Simulation summary

Within r²SCAN+rVV10, Rb2LiPbCl5 (space group Cmc21) is found to have a mean Bader effective charge QB of Rb of 0.86 e, a mean Bader effective charge QB of Li of 0.90 e, a mean Bader effective charge QB of Pb of 1.31 e and a mean Bader effective charge QB of Cl of -0.79 e.
Within r2SCAN, InSe2O5F (space group C222_1, no. 20) is found to have a mean Bader effective charge QB of In of 2.13 e, a mean Bader effective charge QB of Se of 2.14 e, a mean Bader effective charge QB of O of -1.13 e and a mean Bader effective charge QB of F of -0.77 e.
Ca2Ni7InP3 (space group I-4m2, no. 119) was studied in r2SCAN, where its mean Bader effective charge QB of Ca equals 1.38 e, its mean Bader effective charge QB of Ni equals -0.11 e, its mean Bader effective charge QB of In equals 0.48 e and its mean Bader effective charge QB of P equals -0.81 e.
Within r²SCAN+rVV10, C12H28O4P2S4 (space group P-1, no. 2) is found to have a mean Bader effective charge QB of C of 0.13 e, a mean Bader effective charge QB of H of 0.03 e, a mean Bader effective charge QB of P of 2.97 e, a mean Bader effective charge QB of O of -1.35 e and a mean Bader effective charge QB of S of -0.73 e.
Within r²SCAN+U, CaCoTeO6 (space group C2, no. 5) is found to have a mean Bader effective charge QB of Ca of 1.68 e, a mean Bader effective charge QB of Co of 1.70 e, a mean Bader effective charge QB of Te of 3.42 e and a mean Bader effective charge QB of O of -1.13 e.
Within r²SCAN+rVV10, Cs2PaCl7 (space group C2/c, no. 15) is found to have a mean Bader effective charge QB of Cs of 0.88 e, a mean Bader effective charge QB of Pa of 2.69 e and a mean Bader effective charge QB of Cl of -0.64 e.
Within r2SCAN, Mg4PdPt3 (space group R-3m, no. 166) is found to have a mean Bader effective charge QB of Mg of 1.62 e, a mean Bader effective charge QB of Pd of -1.16 e and a mean Bader effective charge QB of Pt of -1.78 e.
Within r²SCAN+rVV10, C2H8B2F6LiNO (space group Cmcm) is found to have a mean Bader effective charge QB of Li of 0.92 e, a mean Bader effective charge QB of B of 2.46 e, a mean Bader effective charge QB of C of 0.26 e, a mean Bader effective charge QB of O of -1.26 e, a mean Bader effective charge QB of N of -1.57 e and a mean Bader effective charge QB of H of 0.20 e.
Within r²SCAN+rVV10, Ba8Bi5F (space group I-4, no. 82) is found to have a mean Bader effective charge QB of Ba of 1.25 e, a mean Bader effective charge QB of Bi of -1.81 e and a mean Bader effective charge QB of F of -0.93 e.
Within r2SCAN, Y2PdPt3Al4 (space group P-4m2, no. 115) is found to have a mean Bader effective charge QB of Y of 1.82 e, a mean Bader effective charge QB of Pd of -1.49 e, a mean Bader effective charge QB of Pt of -3.16 e and a mean Bader effective charge QB of Al of 1.83 e.
K3LaSb2Te6 (space group C2/m) was studied in r²SCAN+rVV10, where its mean Bader effective charge QB of K equals 0.79 e, its mean Bader effective charge QB of La equals 1.74 e, its mean Bader effective charge QB of Sb equals 0.75 e and its mean Bader effective charge QB of Te equals -0.93 e.
Within r2SCAN, MgPd5Au6 (space group Cmmm, no. 65) is found to have a mean Bader effective charge QB of Mg of 1.65 e, a mean Bader effective charge QB of Pd of -0.03 e and a mean Bader effective charge QB of Au of -0.25 e.
PtB (space group I4/mmm, no. 139) was studied in r2SCAN, where its mean Bader effective charge QB of Pt equals -0.37 e and its mean Bader effective charge QB of B equals 0.37 e.
PrAlGe (space group I4_1md, no. 109) was studied in r2SCAN, where its mean Bader effective charge QB of Pr equals 1.35 e, its mean Bader effective charge QB of Al equals 0.98 e and its mean Bader effective charge QB of Ge equals -2.32 e.
Cs3Ga2S4 (space group C2/c) was studied in r²SCAN+rVV10, where its mean Bader effective charge QB of Cs equals 0.80 e, its mean Bader effective charge QB of Ga equals 1.05 e and its mean Bader effective charge QB of S equals -1.12 e.
Within r2SCAN, KEuPdO3 (space group C2/m, no. 12) is found to have a mean Bader effective charge QB of K of 0.82 e, a mean Bader effective charge QB of Eu of 1.99 e, a mean Bader effective charge QB of Pd of 0.79 e and a mean Bader effective charge QB of O of -1.20 e.
Within r²SCAN+rVV10, BaIn2Te2Se2 (space group Cccm, no. 66) is found to have a mean Bader effective charge QB of Ba of 1.47 e, a mean Bader effective charge QB of In of 0.98 e, a mean Bader effective charge QB of Te of -0.77 e and a mean Bader effective charge QB of Se of -0.95 e.
Pu (space group P2_1/m, no. 11) was studied in r2SCAN, where its mean Bader effective charge QB of Pu equals 0.00 e.
Within r2SCAN, Ba3Ta2O7 (space group I4/mmm, no. 139) is found to have a mean Bader effective charge QB of Ba of 1.52 e, a mean Bader effective charge QB of Ta of 2.59 e and a mean Bader effective charge QB of O of -1.39 e.
ScVO2Cl2 (space group Pmm2, no. 25) was studied in r²SCAN+U+rVV10, where its mean Bader effective charge QB of Sc equals 2.07 e, its mean Bader effective charge QB of V equals 1.90 e, its mean Bader effective charge QB of O equals -1.32 e and its mean Bader effective charge QB of Cl equals -0.66 e.
Within r²SCAN+rVV10, LaBiSb (space group Cmce, no. 64) is found to have a mean Bader effective charge QB of La of 1.51 e, a mean Bader effective charge QB of Bi of -0.48 e and a mean Bader effective charge QB of Sb of -1.03 e.
Within r2SCAN, Zr13Co2 (space group P-1, no. 2) is found to have a mean Bader effective charge QB of Zr of 0.34 e and a mean Bader effective charge QB of Co of -2.18 e.
Within r2SCAN, Pu2H3Cl (space group P-3m1) is found to have a mean Bader effective charge QB of Pu of 1.39 e, a mean Bader effective charge QB of H of -0.64 e and a mean Bader effective charge QB of Cl of -0.86 e.
Within r2SCAN, LiLa2HO3 (space group Immm) is found to have a mean Bader effective charge QB of Li of 0.87 e, a mean Bader effective charge QB of La of 2.04 e, a mean Bader effective charge QB of O of -1.42 e and a mean Bader effective charge QB of H of -0.68 e.
Ca2GaGe3 (space group Cm, no. 8) was studied in r2SCAN, where its mean Bader effective charge QB of Ca equals 1.35 e, its mean Bader effective charge QB of Ga equals -0.29 e and its mean Bader effective charge QB of Ge equals -0.80 e.
AmMoO5 (space group P2_1/c, no. 14) was studied in r2SCAN, where its mean Bader effective charge QB of Am equals 2.44 e, its mean Bader effective charge QB of Mo equals 2.78 e and its mean Bader effective charge QB of O equals -1.04 e.
YTaIr2Al (space group I-4m2, no. 119) was studied in r2SCAN, where its mean Bader effective charge QB of Y equals 1.82 e, its mean Bader effective charge QB of Ta equals 1.27 e, its mean Bader effective charge QB of Ir equals -2.51 e and its mean Bader effective charge QB of Al equals 1.93 e.
Within r²SCAN+rVV10, Tl3Cr2SbSe6 (space group C2/m, no. 12) is found to have a mean Bader effective charge QB of Tl of 0.52 e, a mean Bader effective charge QB of Cr of 1.26 e, a mean Bader effective charge QB of Sb of 1.07 e and a mean Bader effective charge QB of Se of -0.86 e.
Within r2SCAN, Ti6CN (space group C2/m) is found to have a mean Bader effective charge QB of Ti of 0.76 e, a mean Bader effective charge QB of C of -2.49 e and a mean Bader effective charge QB of N of -2.09 e.
Ti5Se8 (space group C2/m, no. 12) was studied in r2SCAN, where its mean Bader effective charge QB of Ti equals 1.60 e and its mean Bader effective charge QB of Se equals -1.00 e.
Y4Cu2AgAl (space group R-3m, no. 166) was studied in r2SCAN, where its mean Bader effective charge QB of Y equals 1.51 e, its mean Bader effective charge QB of Cu equals -1.40 e, its mean Bader effective charge QB of Ag equals -1.74 e and its mean Bader effective charge QB of Al equals -1.49 e.
Within r²SCAN+rVV10, ordered Mg0.25Hg0.75Te (space group I-42m, no. 121) is found to have a mean Bader effective charge QB of Mg of 1.59 e, a mean Bader effective charge QB of Hg of 0.18 e and a mean Bader effective charge QB of Te of -0.54 e.